Simulation summary

Crystal & Symmetry & Method & Direct absorption edge (α = 1 μm⁻¹) [eV] & Calculated absorption onset relative to the band gap [eV] & Direct absorption edge (α = 10 μm⁻¹) [eV] & Coefficient of direct absorption for 589 nm light [per μm] & Ideal solar cell efficiency for a 0.5 μm thick absorber with direct absorption only [%] \\
\hline
U2LiO6 & Pnn2 & r2SCAN+U shifted to the HSE06 gap & 2.98 & 0.03 & 4.37 & 0.00 & 1.7 \\
Ta2SrO6 & C2/m & r2SCAN shifted to the HSE06 gap & 6.20 & 0.39 & 6.60 & 0.00 & 0.0 \\
PaLa2NaO6 & R3 & r2SCAN shifted to the HSE06 gap & 5.42 & 0.05 & 6.13 & 0.00 & 0.0 \\
N2H8S2O8 & P21/c & r2SCAN+rVV10 shifted to the HSE06 gap & 6.33 & 0.03 & 7.29 & 0.00 & 0.0 \\
CoNi2Br6 & C2/m & r2SCAN+U+rVV10 shifted to the HSE06 gap & 3.73 & 0.31 & 3.92 & 0.00 & 0.7 \\
MgK3Rb3Br8 & R-3m & r2SCAN+rVV10 shifted to the HSE06 gap & 5.34 & 0.04 & 6.33 & 0.00 & 0.0 \\
LaBiO2Se & P21/m & r2SCAN shifted to the HSE06 gap with spin–orbit coupling & 2.88 & 0.18 & 3.05 & 0.00 & 5.7 \\
Ba2NiTeO6 & R-3m & r2SCAN+U shifted to the HSE06 gap & 4.47 & 0.16 & 4.98 & 0.00 & 0.0 \\
PuCaRbBr6 & P-31c & r2SCAN+rVV10 shifted to the HSE06 gap & 5.45 & 1.96 & 6.10 & 0.00 & 0.1 \\
C12H14I2N2O8 & P-1 & r2SCAN+rVV10 shifted to the HSE06 gap & 4.69 & 0.07 & 4.94 & 0.00 & 0.0 \\
SrP2TeO8 & P21/c & r2SCAN shifted to the HSE06 gap & 5.95 & 0.14 & 6.26 & 0.00 & 0.0 \\
MgLiFrSe2 & I-4m2 & r2SCAN+rVV10 shifted to the HSE06 gap & 3.57 & 0.05 & 4.63 & 0.00 & 0.9 \\
C26H16F8P2 & P-1 & r2SCAN+rVV10 shifted to the HSE06 gap & 4.14 & 0.09 & 4.32 & 0.00 & 0.0 \\
BiGa3(BO3)4 & R32 & r2SCAN shifted to the HSE06 gap & 5.60 & 0.16 & 5.64 & 0.00 & 0.0 \\
VMgP2O7 & P-1 & r2SCAN+U shifted to the HSE06 gap & 4.65 & 0.38 & 7.95 & 0.00 & 0.0 \\
C7H4N2O2S2 & P21/c & r2SCAN+rVV10 shifted to the HSE06 gap & 3.00 & 0.05 & 3.00 & 0.00 & 4.5 \\
CdNa3Rb3Br8 & R-3m & r2SCAN+rVV10 shifted to the HSE06 gap & 4.67 & 0.12 & 5.37 & 0.00 & 0.0 \\
Al2Bi2K2O7 & P-3m1 & r2SCAN shifted to the HSE06 gap & 4.76 & 0.26 & 4.94 & 0.00 & 0.0 \\
Rb2MnSO4F3 & P21/c & r2SCAN+U shifted to the HSE06 gap & 4.43 & 0.83 & 4.59 & 0.00 & 0.2 \\
InLaBa2O5 & Cmc21 & r2SCAN shifted to the HSE06 gap & 4.20 & 0.34 & 5.02 & 0.00 & 0.0 \\
AgRb3S2 & R-3c & r2SCAN+rVV10 shifted to the HSE06 gap & 3.83 & 0.64 & 4.21 & 0.00 & 0.5 \\
PdLi2P4O12 & P-1 & r2SCAN shifted to the HSE06 gap & 4.16 & 0.06 & 5.47 & 0.00 & 0.0 \\
NpI4O12 & P42/n & r2SCAN+rVV10 shifted to the HSE06 gap & 3.83 & 0.12 & 5.17 & 0.00 & 0.2 \\
CrMgKF6 & P-31c & r2SCAN+U shifted to the HSE06 gap & 6.05 & 0.04 & 8.57 & 0.00 & 0.0 \\